DFT results

DFT (r2SCAN) predicts that a (1 1 1) slab of YAu3Ga2 in Pnma has an E_surf of 0.9 J/m².
r2SCAN+rVV10 gives the (212) surface of Gd2IrHg in P4/mmm an E_surf of 1.2 J/m².